Calculated properties

Compound; System; Method; Remark; Result
clean Si(001)-2×1; neutral Ge atom on Si's site, 2.36 nm² cell; RPBE//r²SCAN+rVV10; r2SCAN+rVV10 missed its lab check; "ΔE_seg (L9 → L1, surface layer), <0 favourable -0.43 eV; E_seg, 9th → 2nd layer (negative if favorable) -0.04 eV; segregation energy from the ninth to the third atomic layer (between the dimer rows), negative if favourable -0.06 eV; energy change on moving the atom from the ninth to the third layer, beneath a dimer row 0.03 eV; ΔE_seg (L9 → L4, trough site between dimer rows), <0 favourable -0.04 eV; E_seg(9→4), site below a dimer row, negative = favourable 0.03 eV"
H-terminated Si(001)-(2×1) under +3.0% in-plane strain; neutral Sn atom on Si's site, in-plane supercell area 2.51 nm²; HSE06-D3(BJ)//r²SCAN+rVV10; r2SCAN+rVV10 missed its lab check; "ΔE_seg (L9 → L1, surface layer), <0 favourable 0.02 eV; E_seg, 9th → 2nd layer (negative if favorable) -0.15 eV; segregation energy from the ninth to the third atomic layer (between the dimer rows), negative if favourable -0.31 eV; energy change on moving the atom from the ninth to the third layer, beneath a dimer row 0.18 eV; ΔE_seg (L9 → L4, trough site between dimer rows), <0 favourable -0.20 eV; E_seg(9→4), site below a dimer row, negative = favourable 0.18 eV"
Cl-covered Si(001)-2×1; neutral S atom on Si's site, 2.36 nm² cell; rev-vdW-DF2//r²SCAN+rVV10; "r2SCAN+rVV10 missed its lab check; includes a rearrangement of the surface; other bonds change too"; ΔE_seg (L9 → L1, surface layer), <0 favourable -1.21 eV
bromine-covered silicon (001) 2×1 surface; neutral C atom on Si's site, in-plane supercell area 2.36 nm²; HSE06-D3(BJ)//r²SCAN+rVV10; r2SCAN+rVV10 missed its lab check; "ΔE_seg (L9 → L1, surface layer), <0 favourable 0.61 eV; E_seg, 9th → 2nd layer (negative if favorable) -0.47 eV; segregation energy from the ninth to the third atomic layer (between the dimer rows), negative if favourable 0.45 eV; energy change on moving the atom from the ninth to the third layer, beneath a dimer row -0.46 eV; ΔE_seg (L9 → L4, trough site between dimer rows), <0 favourable 0.30 eV; E_seg(9→4), site below a dimer row, negative = favourable -0.42 eV"
chlorine-covered germanium (001) 2×1 surface; neutral B atom on Ge's site, in-plane supercell area 1.28 nm²; rev-vdW-DF2//r²SCAN+rVV10; r2SCAN+rVV10 missed its lab check; "ΔE_seg (L9 → L1, surface layer), <0 favourable -0.08 eV; E_seg, 9th → 2nd layer (negative if favorable) -0.03 eV; segregation energy from the ninth to the third atomic layer (between the dimer rows), negative if favourable 0.20 eV; energy change on moving the atom from the ninth to the third layer, beneath a dimer row -0.01 eV; ΔE_seg (L9 → L4, trough site between dimer rows), <0 favourable 0.16 eV; E_seg(9→4), site below a dimer row, negative = favourable -0.10 eV"
H-covered Si(001)-2×1, strained by −1.5% in its plane; neutral P atom on Si's site, 2.29 nm² cell; RPBE//r²SCAN+rVV10; r2SCAN+rVV10 missed its lab check; "ΔE_seg (L9 → L1, surface layer), <0 favourable 0.24 eV; E_seg, 9th → 2nd layer (negative if favorable) -0.01 eV; segregation energy from the ninth to the third atomic layer (between the dimer rows), negative if favourable 0.25 eV; energy change on moving the atom from the ninth to the third layer, beneath a dimer row -0.10 eV; ΔE_seg (L9 → L4, trough site between dimer rows), <0 favourable 0.15 eV; E_seg(9→4), site below a dimer row, negative = favourable -0.08 eV"
clean Ge(001)-(2×1) under −3.0% biaxial strain; neutral C atom on Ge's site, in-plane supercell area 1.20 nm²; r²SCAN+rVV10; this method missed its lab check; "ΔE_seg (L9 → L1, surface layer), <0 favourable -0.22 eV; segregation energy from the ninth to the third atomic layer (between the dimer rows), negative if favourable 0.23 eV; energy change on moving the atom from the ninth to the third layer, beneath a dimer row -0.63 eV; ΔE_seg (L9 → L4, trough site between dimer rows), <0 favourable 0.23 eV; E_seg(9→4), site below a dimer row, negative = favourable -0.50 eV; energy change on moving the atom from the ninth to the sixth layer -0.08 eV"
hydrogen-covered germanium (001) 2×1 surface; neutral Sb atom on Ge's site, in-plane supercell area 1.28 nm²; rev-vdW-DF2//r²SCAN+rVV10; r2SCAN+rVV10 missed its lab check; "ΔE_seg (L9 → L1, surface layer), <0 favourable 0.09 eV; E_seg, 9th → 2nd layer (negative if favorable) -0.14 eV; segregation energy from the ninth to the third atomic layer (between the dimer rows), negative if favourable -0.11 eV; energy change on moving the atom from the ninth to the third layer, beneath a dimer row -0.10 eV; ΔE_seg (L9 → L4, trough site between dimer rows), <0 favourable -0.13 eV; E_seg(9→4), site below a dimer row, negative = favourable -0.02 eV"
(001)-oriented GaAs with a clean c(4×4)α surface; neutral Al atom on Ga's site, in-plane supercell area 1.28 nm²; RPBE//r²SCAN+rVV10; r2SCAN+rVV10 missed its lab check; "ΔE_seg (L9 → L1, surface layer), <0 favourable 0.23 eV; segregation energy from the ninth atomic layer to the third atomic layer (negative if favourable) 0.04 eV; segregation energy from the ninth atomic layer to the fifth atomic layer (negative if favourable) 0.00 eV; segregation energy from the ninth atomic layer to the seventh atomic layer (negative if favourable) 0.00 eV"
clean Ge(001)-(2×1) under −3.0% biaxial strain; neutral As atom on Ge's site, in-plane supercell area 1.20 nm²; rev-vdW-DF2//r²SCAN+rVV10; r2SCAN+rVV10 missed its lab check; "ΔE_seg (L9 → L1, surface layer), <0 favourable -1.38 eV; E_seg, 9th → 2nd layer (negative if favorable) -0.45 eV; segregation energy from the ninth to the third atomic layer (between the dimer rows), negative if favourable -0.15 eV; energy change on moving the atom from the ninth to the third layer, beneath a dimer row -0.43 eV; ΔE_seg (L9 → L4, trough site between dimer rows), <0 favourable -0.18 eV; E_seg(9→4), site below a dimer row, negative = favourable -0.35 eV"
chlorine-covered silicon (001) 2×1 surface; neutral In atom on Si's site, in-plane supercell area 2.36 nm²; RPBE//r²SCAN+rVV10; r2SCAN+rVV10 missed its lab check; "ΔE_seg (L9 → L1, surface layer), <0 favourable -0.61 eV; E_seg, 9th → 2nd layer (negative if favorable) -0.19 eV; segregation energy from the ninth to the third atomic layer (between the dimer rows), negative if favourable -0.35 eV; energy change on moving the atom from the ninth to the third layer, beneath a dimer row 0.02 eV; ΔE_seg (L9 → L4, trough site between dimer rows), <0 favourable -0.28 eV; E_seg(9→4), site below a dimer row, negative = favourable 0.14 eV"
H-terminated Si(001)-(2×1) under −3.0% biaxial strain; neutral Pb atom on Si's site, A_cell = 2.22 nm²; RPBE//r²SCAN+rVV10; r2SCAN+rVV10 missed its lab check; "segregation energy from the ninth atomic layer to the top atomic layer (negative if favourable) -0.35 eV; segregation energy from the ninth atomic layer to the second atomic layer (negative if favourable) -0.29 eV; segregation energy from the ninth atomic layer to the third atomic layer (between the dimer rows) (negative if favourable) -0.28 eV; segregation energy from the ninth atomic layer to the third atomic layer (under a dimer row) (negative if favourable) -0.03 eV; segregation energy from the ninth atomic layer to the fourth atomic layer (between the dimer rows) (negative if favourable) -0.26 eV; segregation energy from the ninth atomic layer to the fourth atomic layer (under a dimer row) (negative if favourable) 0.15 eV"
clean Si(001)-2×1, calculated in a cell of four dimers; neutral Ga atom on Si's site, 1.18 nm² cell; r²SCAN+rVV10; "this method missed its lab check; may include the trapping of the dopant's carrier"; "ΔE_seg (L9 → L1, surface layer), <0 favourable -1.14 eV; E_seg, 9th → 2nd layer (negative if favorable) -0.50 eV; segregation energy from the ninth to the third atomic layer (between the dimer rows), negative if favourable -0.36 eV; energy change on moving the atom from the ninth to the third layer, beneath a dimer row -0.55 eV; ΔE_seg (L9 → L4, trough site between dimer rows), <0 favourable -0.18 eV; E_seg(9→4), site below a dimer row, negative = favourable -0.23 eV"
clean Si(001)-(2×1) surface; neutral Bi atom on Si's site, in-plane supercell area 2.36 nm²; r²SCAN+rVV10; this method missed its lab check; "ΔE_seg (L9 → L1, surface layer), <0 favourable -2.27 eV; E_seg, 9th → 2nd layer (negative if favorable) -0.62 eV; segregation energy from the ninth to the third atomic layer (between the dimer rows), negative if favourable -0.48 eV; energy change on moving the atom from the ninth to the third layer, beneath a dimer row -0.21 eV; ΔE_seg (L9 → L4, trough site between dimer rows), <0 favourable -0.43 eV; E_seg(9→4), site below a dimer row, negative = favourable -0.30 eV"
clean Si(001)-(2×1) surface; neutral N atom on Si's site, in-plane supercell area 2.36 nm²; RPBE//r²SCAN+rVV10; "r2SCAN+rVV10 missed its lab check; includes a rearrangement of the surface"; "ΔE_seg (L9 → L1, surface layer), <0 favourable -2.17 eV; segregation energy from the ninth to the third atomic layer (between the dimer rows), negative if favourable 0.01 eV; energy change on moving the atom from the ninth to the third layer, beneath a dimer row -1.35 eV; ΔE_seg (L9 → L4, trough site between dimer rows), <0 favourable -0.02 eV; E_seg(9→4), site below a dimer row, negative = favourable -1.48 eV; energy change on moving the atom from the ninth to the sixth layer -0.02 eV"
chlorine-covered silicon (001) 2×1 surface; neutral As atom on Si's site, in-plane supercell area 2.36 nm²; HSE06-D3(BJ)//r²SCAN+rVV10; "r2SCAN+rVV10 missed its lab check; its electronic state is in doubt"; "ΔE_seg (L9 → L1, surface layer), <0 favourable 0.80 eV; E_seg, 9th → 2nd layer (negative if favorable) -0.10 eV; segregation energy from the ninth to the third atomic layer (between the dimer rows), negative if favourable 0.11 eV; energy change on moving the atom from the ninth to the third layer, beneath a dimer row -0.13 eV; ΔE_seg (L9 → L4, trough site between dimer rows), <0 favourable 0.06 eV; E_seg(9→4), site below a dimer row, negative = favourable -0.05 eV"